{"compound": "HfO2", "space_group": "Pca21", "system": "Si on Hf's site, charge -1, spin 1/2, about C1 symmetry, nucleus: Si with 3 O at 1.68 to 1.71 Å, part of the defect and with the most spin", "method": "PBEsol on HSE06 geometries", "remark": "the electron may be partly the host's own; the isotropic part lacks core polarization", "Si-29 contact hyperfine constant [MHz]": -1642, "axial component b of the ²⁹Si hyperfine tensor (A∥ = a + 2b) [MHz]": -51.6}
{"compound": "a-InGaZnO4 at a low density of 4.75 g/cm³", "system": "O atom (bonded to 2 Ga and 1 Zn; 2.93 Å from the defect) at an O vacancy holding one H (charge +1; as H on metal; the missing O was bonded to 1 Ga and 3 Zn; nearest metals Ga at 1.7 Å, Zn at 2.0 Å, Zn at 2.3 Å, Zn at 2.6 Å and Ga at 3.8 Å)", "method": "r2SCAN meta-GGA", "remark": "such values missed their lab check; a learned potential made the glass", "¹⁷O C_Q [MHz]": 4.72, "asymmetry η_Q of the quadrupole coupling tensor": 0.77}
{"compound": "vacancy-compensated, anion-doped Pca2₁ Hf0.5Zr0.5O2 with N on 3.12% of anion sites and 1.56% of O sites empty", "system": "(001) film at 0% biaxial strain, one quasi-random Hf16Zr16O61N2 cell", "method": "DFT-LDA", "remark": "not checked against measurements", "direction-averaged clamped-strain static permittivity": 22.6, "film k value (static, out-of-plane, fixed strain)": 23.5, "average high-frequency dielectric constant ε_∞": 5.42, "static dielectric constant along the long a axis at fixed strain": 20.1, "κ along b (static, fixed strain)": 24.2, "κ along the polar axis c (static, fixed strain)": 23.5}
{"compound": "Si (Fd-3m) with Te on 1.85% of the Si sites (9.2×10²⁰ cm⁻³)", "system": "periodic array of neutral dopants, at the undoped r2SCAN lattice, no spin-orbit coupling", "method": "LAK on r2SCAN geometries", "remark": "the same calculation in HSE06 missed its lab check", "calculated band gap change of the undoped host at the same electron concentration in a jellium background [eV]": -0.011, "electron optical effective mass (undoped host, same electron concentration, jellium background) [mₑ]": 0.389, "bare free-carrier plasmon energy of the impurity-free host with the same number of added electrons in jellium [eV]": 2.55}